## SiO₂/GaN system (polar GaN orientations), Ga dangling bond (backed by three N) with added O (charge +1; 0.3 Å into the GaN from the interface at the Ga face (0001) of GaN; nearest its centre are Ga at 0.9 Å, O at 0.9 Å and N at 1.8 Å) in a stack
PBEsol on HSE06 geometries results
remark: atoms' shifts narrowly missed their lab check; one small model of the interface
initial-state N 1s binding-energy shift caused by the defect (one atom 3.6 Å from the defect's centre): 0.63 eV
initial-state Ga 2p binding-energy shift caused by the defect (mean over 2 atoms 3.7 Å from the defect's centre, the lower in value of 2 sorts there): 0.52 eV
initial-state Ga 2p binding-energy shift caused by the defect (one atom 3.7 Å from the defect's centre, the higher in value of 2 sorts there): 0.57 eV
initial-state O 1s binding-energy shift caused by the defect (one atom 3.9 Å from the defect's centre): 0.26 eV
initial-state N 1s binding-energy shift caused by the defect (one atom 4.1 Å from the defect's centre): 0.43 eV

## metal-insulator-metal stack (amorphous Ta₂O₅, TiN(001) electrodes, O excess of 5.2 atoms/nm²), N vacancy (in the electrode's outer plane; nearest its centre are Ti at 2.1 Å, Ti at 2.3 Å and Ti at 2.3 Å) in a stack
PBEsol on r²SCAN geometries results
remark: atoms' shifts narrowly missed their lab check; one small model of the interface
initial-state N 1s binding-energy shift caused by the defect (mean over 2 atoms 2.9 Å from the defect's centre, the lower in value of 2 sorts there): 0.08 eV
initial-state N 1s binding-energy shift caused by the defect (mean over 2 atoms 2.9 Å from the defect's centre, the higher in value of 2 sorts there): 0.17 eV
initial-state N 1s binding-energy shift caused by the defect (mean over 3 atoms 3.0 Å from the defect's centre, the lower in value of 2 sorts there): -0.02 eV
initial-state N 1s binding-energy shift caused by the defect (one atom 3.0 Å from the defect's centre, the higher in value of 2 sorts there): 0.02 eV
initial-state O 1s binding-energy shift caused by the defect (one atom 3.1 Å from the defect's centre): -0.01 eV